Crystal	Space group	Case	Theory	Remark	Result
ZrSc3O6	P21/m	-	DFT-r2SCAN	-	ΔHf -3.67 eV atom⁻¹
Bi3LaS8	Cm	-	DFT-HSE06	-	computed electronic band gap 1.65 eV
FeSb8B7F64	Pm	-	r2SCAN+rVV10	-	B0 14 GPa
VGaO4(110)	Cmcm	on: cation	r2SCAN+U+rVV10	with the H2O and NH3 split	H2O adsorption energy minus NH3 adsorption energy on a metal/metalloid cation -0.26 eV
CdCm2Se4	Fd-3m	-	r2SCAN+rVV10	-	D_calc 7.36 g/cc; decomposition energy ΔEd (compound minus competing phases) 60 meV per atom; cohesive energy of the solid 4.54 eV atom⁻¹
Bi2SeS2	P321	-	rev-vdW-DF2	-	sliding energy barrier 0.54 meV Å⁻²; interlayer sliding barrier (at the harder gap if there are two) 0.64 meV Å⁻²
Hf3Sn7O20	P2/m	-	DFT-HSE06	-	computed direct band gap 3.11 eV; computed fundamental gap including spin–orbit effects 3.11 eV
Th2LiN3	Immm	-	DFT-PBEsol	-	net magnetic moment μ 0.00 Bohr magnetons per atom
ordered In2Se1.5S1.5	P3m1	silver interstitial	r2SCAN+rVV10	-	relaxation volume of one Ag interstitial 35.9 Å³; change in total magnetic moment of the cell on adding one Ag atom 0.00 Bohr magnetons
Hf9Mg6N16	P2	-	DFT-HSE06	-	computed electronic band gap 1.58 eV
YNaRb2H6	Fm-3m	-	r2SCAN+U, at the ground state's structure	-	estimated energy separation from the Ce³⁺ 5d state to the conduction band minimum 0.88 eV
WGaBiO6	P31c	-	DFT-r2SCAN	-	ΔHf -1.97 eV atom⁻¹
CaLiSb	F-43m	-	r2SCAN+rVV10	-	ΔHf -0.94 eV atom⁻¹
Na2LiGe3SeS5	P-1	-	HSEsol	-	computed electronic band gap 2.66 eV
RuW	P-3m1	-	DFT-r2SCAN	-	D_calc 15.95 g/cc; decomposition energy ΔEd (compound minus competing phases) 208 meV per atom; cohesive energy of the solid 6.96 eV atom⁻¹; density of states at the Fermi energy 0.73 per eV per atom
calcite-type BaCO3	-	-	DFT-HSE06	-	computed electronic band gap 6.08 eV
Ag3Ni2O6	P63/mcm	-	DFT-r2SCAN	-	B0 129 GPa
nordenskiöldine (CaSnB2O6)	-	fluorine replacing oxygen	the study of a defect in HSE06 (on r2SCAN's structures)	-	HSE06 donor transition level of the dopant below the conduction-band minimum 1.49 eV; defect acceptor charge transition level (CTL) relative to EV from the HSE06 hybrid functional 4.39 eV; deepest defect level from the nearest band edge (HSE06) 1.49 eV
NdSmGa2O6	P21/m	-	DFT-r2SCAN	-	D_calc 7.68 g/cc; decomposition energy ΔEd (compound minus competing phases) 8 meV per atom
Au6Ti4N3	R-3m	face: (0 0 1), rich: Au	DFT-r2SCAN	-	γ_(001) (most stable termination, Au-rich limit) 0.90 J m-2; work function of the energetically preferred (001) termination in the gold-rich limit 4.89 eV
ZrGa2	Cmmm	(110) surface	DFT-r2SCAN	-	specific surface energy 1.59 J m-2
Mn2Mg3Te5	Imm2	-	DFT-r2SCAN	-	max. atomic moment 4.40 Bohr magnetons; volume magnetization μ0M 0.00 T; magnetic energy difference ΔE = E_other − EFM (lowest-energy other order) -50 meV per magnetic atom
LaYTi2S6	P21/m	no spin	DFT-r2SCAN	-	volume per atom 20.4 Å3/atom
Al2ZnAs2Te	Pmn21	-	HSE06 with spin-orbit coupling where it matters, at 300 K	-	density of states effective mass of holes calculated with the HSE06 hybrid functional 0.54 mₑ
MgRhIr2AlGe	Pnma	-	DFT-r2SCAN	-	decomposition energy ΔEd (compound minus competing phases) 61 meV per atom; density of states at the Fermi energy 0.30 per eV per atom
ThSrSb	I4/mmm	-	r2SCAN+rVV10	-	shear elastic modulus 32 GPa; Young's modulus of elasticity 80 GPa
SrB6C15N3	P-6	-	DFT-r2SCAN	-	B0 104 GPa
TcSb	P213	-	DFT-r2SCAN	-	D_calc 10.08 g/cc; decomposition energy ΔEd (compound minus competing phases) 196 meV per atom; cohesive energy of the solid 4.26 eV atom⁻¹
Ga4Rh2O9	P-3c1	-	DFT-HSE06	-	computed electronic band gap 3.45 eV
BaHfN2	Pna21	-	DFT-r2SCAN	-	B0 88 GPa
Zr5Sn3O	P63/mcm	-	DFT-r2SCAN	-	net magnetic moment μ 0.00 Bohr magnetons per atom
Zr3C2Sb2(0001)	R-3m	-	DFT-r2SCAN	-	electron work function 4.89 eV